Calculated properties

[ωB97M-V//ωB97X-D3(BJ)] gaseous RuMe(CO)2, name: dicarbonyl(methyl)ruthenium: Ru 4d share of the orbital emptied by vertical ionization = 83 %, O 2p share of the orbital emptied by vertical ionization = 7 %, C 2p share of the orbital emptied by vertical ionization = 7 %, root-mean-square radius of the orbital emptied by vertical ionization = 1.4 Å
[ωB97M-V//ωB97X-D3(BJ)] gaseous Ru(CO)4(SMe2), name: tetracarbonyl(dimethyl sulfide)ruthenium: Ru 4d share of the orbital emptied by vertical ionization = 49 %, C 2p share of the orbital emptied by vertical ionization = 21 %, O 2p share of the orbital emptied by vertical ionization = 15 %, C 2s share of the orbital emptied by vertical ionization = 10 %, share of the orbital emptied by vertical ionization that lies outside the free atoms' occupied shells = 5 %, root-mean-square radius of the orbital emptied by vertical ionization = 1.8 Å
[ωB97M-V//ωB97X-D3(BJ)] gaseous Ru(CO)4(NCMe), name: (acetonitrile)tetracarbonylruthenium: Ru 4d share of the orbital emptied by vertical ionization = 51 %, C 2p share of the orbital emptied by vertical ionization = 21 %, O 2p share of the orbital emptied by vertical ionization = 14 %, C 2s share of the orbital emptied by vertical ionization = 10 %, share of the orbital emptied by vertical ionization that lies outside the free atoms' occupied shells = 4 %, root-mean-square radius of the orbital emptied by vertical ionization = 1.8 Å
[ωB97M-V//ωB97X-D3(BJ)] gaseous Ru(acac)2(CO), name: bis(acetylacetonato)(carbonyl)ruthenium: Ru 4d share of the orbital emptied by vertical ionization = 85 %, O 2p share of the orbital emptied by vertical ionization = 11 %, root-mean-square radius of the orbital emptied by vertical ionization = 1.2 Å
[ωB97M-V//ωB97X-D3(BJ)] gaseous Ru(EtCp)Me(CO), name: carbonyl(ethylcyclopentadienyl)(methyl)ruthenium: Ru 4d share of the orbital emptied by vertical ionization = 81 %, C 2p share of the orbital emptied by vertical ionization = 11 %, root-mean-square radius of the orbital emptied by vertical ionization = 1.4 Å
[ωB97M-V//ωB97X-D3(BJ)] gaseous RuO3, name: ruthenium trioxide: Ru 4d share of the orbital emptied by vertical ionization = 55 %, O 2p share of the orbital emptied by vertical ionization = 30 %, Ru 5s share of the orbital emptied by vertical ionization = 12 %, root-mean-square radius of the orbital emptied by vertical ionization = 1.4 Å
[ωB97M-V//ωB97X-D3(BJ)] gaseous Ru(OH)4, name: tetrahydroxoruthenium: Ru 4d share of the orbital emptied by vertical ionization = 72 %, O 2p share of the orbital emptied by vertical ionization = 22 %, root-mean-square radius of the orbital emptied by vertical ionization = 1.3 Å
[ωB97M-V//ωB97X-D3(BJ)] gaseous Ru(MeCp)(NH2), name: amido(methylcyclopentadienyl)ruthenium: Ru 4d share of the orbital emptied by vertical ionization = 78 %, C 2p share of the orbital emptied by vertical ionization = 12 %, N 2p share of the orbital emptied by vertical ionization = 9 %, root-mean-square radius of the orbital emptied by vertical ionization = 1.4 Å
[ωB97M-V//ωB97X-D3(BJ)] gaseous Ru(NH2)3, name: triamidoruthenium: Ru 4d share of the orbital emptied by vertical ionization = 94 %, H 1s share of the orbital emptied by vertical ionization = 5 %, root-mean-square radius of the orbital emptied by vertical ionization = 1.1 Å
[ωB97M-V//ωB97X-D3(BJ)] gaseous RuMeCl3, name: trichloro(methyl)ruthenium (remark: a ground state's spin is unsure): Ru 4d share of the orbital emptied by vertical ionization = 65 %, Cl 3p share of the orbital emptied by vertical ionization = 32 %, root-mean-square radius of the orbital emptied by vertical ionization = 1.6 Å
[ωB97M-V//ωB97X-D3(BJ)] gaseous RuEt, name: ethylruthenium (remark: a species has a lower, rearranged form): Ru 4d share of the orbital emptied by vertical ionization = 98 %, root-mean-square radius of the orbital emptied by vertical ionization = 1.1 Å
[ωB97M-V//ωB97X-D3(BJ)] gaseous Ru(allyl)2(CO)2, name: bis(allyl)dicarbonylruthenium: Ru 4d share of the orbital emptied by vertical ionization = 78 %, C 2p share of the orbital emptied by vertical ionization = 11 %, O 2p share of the orbital emptied by vertical ionization = 6 %, root-mean-square radius of the orbital emptied by vertical ionization = 1.5 Å
[ωB97M-V//ωB97X-D3(BJ)] gaseous RuMeCl2, name: dichloro(methyl)ruthenium: Ru 4d share of the orbital emptied by vertical ionization = 93 %, root-mean-square radius of the orbital emptied by vertical ionization = 1.2 Å
[ωB97M-V//ωB97X-D3(BJ)] gaseous Ru(CO), name: carbonylruthenium: Ru 4d share of the orbital emptied by vertical ionization = 100 %, root-mean-square radius of the orbital emptied by vertical ionization = 1.1 Å
[ωB97M-V//ωB97X-D3(BJ)] gaseous RuO2(OH)2, name: dihydroxodioxoruthenium: Ru 4d share of the orbital emptied by vertical ionization = 55 %, O 2p share of the orbital emptied by vertical ionization = 39 %, root-mean-square radius of the orbital emptied by vertical ionization = 1.4 Å
[ωB97M-V//ωB97X-D3(BJ)] gaseous Ru(OAc)2, name: bis(acetato)ruthenium: Ru 4d share of the orbital emptied by vertical ionization = 90 %, C 2p share of the orbital emptied by vertical ionization = 6 %, root-mean-square radius of the orbital emptied by vertical ionization = 1.3 Å
[ωB97M-V//ωB97X-D3(BJ)] gaseous RuF(OH), name: fluoro(hydroxo)ruthenium: Ru 4d share of the orbital emptied by vertical ionization = 47 %, Ru 5s share of the orbital emptied by vertical ionization = 30 %, O 2p share of the orbital emptied by vertical ionization = 11 %, F 2p share of the orbital emptied by vertical ionization = 6 %, share of the orbital emptied by vertical ionization that lies outside the free atoms' occupied shells = 5 %, root-mean-square radius of the orbital emptied by vertical ionization = 1.4 Å
[ωB97M-V//ωB97X-D3(BJ)] gaseous RuCpH(CO)2, name: dicarbonyl(cyclopentadienyl)hydridoruthenium: Ru 4d share of the orbital emptied by vertical ionization = 50 %, C 2p share of the orbital emptied by vertical ionization = 33 %, O 2p share of the orbital emptied by vertical ionization = 11 %, root-mean-square radius of the orbital emptied by vertical ionization = 1.8 Å
[ωB97M-V//ωB97X-D3(BJ)] gaseous RuCl4, name: ruthenium tetrachloride (remark: a ground state's spin is unsure): Ru 4d share of the orbital emptied by vertical ionization = 55 %, Cl 3p share of the orbital emptied by vertical ionization = 44 %, root-mean-square radius of the orbital emptied by vertical ionization = 1.8 Å
[ωB97M-V//ωB97X-D3(BJ)] gaseous RuCp(SiH3)(CO), name: carbonyl(cyclopentadienyl)(silyl)ruthenium: Ru 4d share of the orbital emptied by vertical ionization = 50 %, C 2p share of the orbital emptied by vertical ionization = 26 %, O 2p share of the orbital emptied by vertical ionization = 10 %, Si 3p share of the orbital emptied by vertical ionization = 8 %, root-mean-square radius of the orbital emptied by vertical ionization = 1.8 Å
[ωB97M-V//ωB97X-D3(BJ)] gaseous RuH3, name: ruthenium trihydride: Ru 4d share of the orbital emptied by vertical ionization = 100 %, root-mean-square radius of the orbital emptied by vertical ionization = 1.0 Å
[ωB97M-V//ωB97X-D3(BJ)] gaseous Ru(dmpd), name: (2,4-dimethylpentadienyl)ruthenium: Ru 4d share of the orbital emptied by vertical ionization = 59 %, C 2p share of the orbital emptied by vertical ionization = 30 %, share of the orbital emptied by vertical ionization that lies outside the free atoms' occupied shells = 5 %, root-mean-square radius of the orbital emptied by vertical ionization = 1.7 Å